compound & symmetry & case & method & remark & result \\
\hline
amorphous In-Ga-Zn oxide (In:Ga:Zn = 5:1:6) & - & H atom (neighbours In at 1.77 Å (which has 4 O), In at 2.05 Å (5 O), Zn at 2.22 Å (4 O); nearest O at 2.45 and 2.79 Å) at an O vacancy holding one H (charge +1; as H on metal; the missing O was bonded to 2 In and 2 Zn; nearest metals In at 1.8 Å, In at 2.1 Å, Zn at 2.4 Å, Zn at 2.7 Å and Zn at 2.9 Å) & HSE06 on r2SCAN geometries & such values missed their lab check, which had only other elements; a learned potential made the glass; includes a lasting rearrangement of the glass & C_Q (e²qQ/h) of ²H 0.058 MHz; quadrupole asymmetry parameter η 0.43 \\
4H-SiC & P63mc & S on C's site next to Ti on Si's site, 4H polytype, charge 0, spin 1, on the quasi-cubic site of C and the quasi-cubic site of Si, about C3v symmetry, nucleus: Si with 4 C at 1.81 to 1.91 Å, 3.17 Å from the atom with the most spin, mean of 6 alike & r2SCAN on HSE06 geometries & - & net spin within the atom's Voronoi cell 0.016 electrons \\
wurtzite GaN & P63mc & B on Ga's site next to Li on Ga's site, charge -1, spin 1/2, about C1 symmetry, nucleus: Ga with 4 N at 1.93 to 2.00 Å, 4.38 Å from the atom with the most spin & HSE06 hybrid DFT & the isotropic part lacks core polarization & gallium-69 contact hyperfine constant 28.3 MHz; b(⁶⁹Ga) (axial hf term, A∥ = a + 2b) 6.83 MHz \\
V$_2$N (divanadium nitride) & P-31m & iridium-on-vanadium substitution & RPBE on r2SCAN geometries & not checked against measurements & heat of solution of iridium (references: bulk Ir and bulk V) 2.60 eV \\
indium gallium oxide (amorphous, 1 In per 2 Ga) & - & O atom (bonded to 1 In and 2 Ga; 2.80 Å from the defect) at an O vacancy (charge +2; the missing O was bonded to 1 In and 2 Ga; nearest metals Ga at 1.8 Å, In at 2.1 Å, Ga at 2.6 Å, Ga at 3.2 Å and In at 3.3 Å) & r2SCAN meta-GGA & such values missed their lab check; a learned potential made the glass; includes a lasting rearrangement of the glass & ¹⁷O quadrupole coupling constant (C_Q) 5.44 MHz; quadrupole asymmetry parameter η 0.60 \\
MoP & P-6m2 & Mg on Mo's site & r2SCAN meta-GGA & not checked against measurements & heat of solution of magnesium (references: bulk Mg and bulk Mo) 1.54 eV \\
wurtzite beryllia & - & beryllium-vacancy-assisted migration of beryllium-site zinc, path: the lowest for long-range travel within one plane, charge -2 & HSE06 hybrid DFT & not checked against measurements & migration energy barrier 1.72 eV \\
HfO2 & Pca21 & Y on Hf's site, charge +1, spin 1, about C1 symmetry, nucleus: O with 3 Hf at 2.13 to 2.27 Å and 1 O at 2.33 Å, with the most spin & HSE06 hybrid DFT & a lower, rearranged state exists; the defect's images may have set the spin's place; the electron may be partly the host's own & PAW-sphere p spin population of the atom 0.491 electrons \\
gas-phase conversion of SiCl$_2$(OCH$_3$)$_2$ to SiCl(OCH$_3$)$_3$ via protonolysis by CH$_3$OH with release of HCl & - & - & PW6B95-D3(BJ)//ωB97X-D3(BJ) & the same calculation in ωB97M-V missed its lab check on activation energies; part of the path wasn't followed, so the barrier may be higher & Δ‡H at 298 K (singlet PES, referenced to separated reactants) 56.5 kJ/mol \\
InGaZnO$_4$ (IGZO) & - & primary knock-on oxygen atom, layered, Ga/Zn-ordered structure, axes b < a < c, bonded to 1 Ga and 3 In, 182-atom cell at 0 K, kicked along [-1 0.76 0.51], 20° from pointing at a bonded neighbour, on a line that passes 0.8 Å from the In atom 2.1 Å ahead, one trajectory after a recoil of 29.7 eV & r2SCAN meta-GGA & not checked against measurements; may be off, as a trajectory didn't conserve energy well; may depend on the k-points and the cell's size & max. PE over trajectory frames (perfect lattice taken as zero) 19.94 eV \\
YSi & Cmcm & interstitial N next to a vacancy of Y, in a hole beside the vacant site & r2SCAN meta-GGA & not checked against measurements; probably only metastable against splitting into two defects & relative formation energy of N (most stable site = 0) under extreme Y-rich conditions, at which a native defect forms at no energy cost 5.12 eV; relative formation energy of N (most stable site = 0) under extreme Si-rich conditions, at which a native defect forms at no energy cost 1.01 eV; formation energy relative to the most stable N site, at the midpoint of the chemical potential range 2.76 eV \\
indium gallium oxide (amorphous, 3 In per 1 Ga) & - & O atom (bonded to 3 In and 1 Ga; to 2 In and 2 Ga without the defect; 3.57 Å from the defect) at an O vacancy (charge 0; the missing O was bonded to 2 In and 2 Ga; nearest metals Ga at 1.7 Å, In at 2.3 Å, Ga at 2.4 Å, In at 2.5 Å and Ga at 3.5 Å) & r2SCAN meta-GGA & such values missed their lab check; a learned potential made the glass; the structure isn't a minimum in HSE06; it may ionize in a larger cell & ¹⁷O quadrupole coupling constant (C_Q) -3.14 MHz; quadrupole asymmetry parameter η 0.03 \\
a-InGaZnO (In:Ga:Zn = 2:3:1) & - & O atom (bonded to 3 Ga; 2.48 Å from the defect) at an O vacancy (charge 0; the missing O was bonded to 2 In and 1 Ga; nearest metals Ga at 1.5 Å, In at 2.4 Å, In at 2.5 Å, Zn at 2.9 Å and Ga at 2.9 Å) & r2SCAN meta-GGA & not checked against measurements; a learned potential made the glass; with the core hole its sign may differ & initial-state O 1s core-level binding energy shift relative to the O average in the defect-free film 0.67 eV; initial-state O 1s core-level binding energy shift relative to the same atom in the defect-free structure 0.12 eV \\
the reaction HCOOH* → CHOH* + O* on Ru(0001) precovered with 2.9 tmm per nm² & - & 1.02 nm² cell, tmm: trimethylenemethane & optB88-vdW//rev-vdW-DF2 & not checked against measurements; an adsorbed state may be short-lived & reaction energy E$_{rxn}$, non-interacting separate adsorbates -0.12 eV \\
B at the grain boundary of a Σ3 (112)[1-10] symmetric tilt bicrystal of fcc Cu & - & interstitial, 6.39 solute atoms per nm² & r2SCAN meta-GGA & the solute changed the boundary's structure & minimum B-Cu distance 2.07 Å; shortest B–B interatomic distance 2.53 Å; Bader charge of the B solute -0.27 e; normal expansion relative to the clean grain boundary 0.35 Å \\
gas-phase addition pathway from MoO$_2$Cl$_2$ + GeH$_4$ to Mo(GeH$_3$O)(OH)Cl$_2$ & - & - & ωB97X-D3(BJ) & - & reaction entropy ΔS$_r$ (298 K, 1 bar) -109.2 J/(mol K); change in zero-point energy on reaction 11.5 kJ/mol \\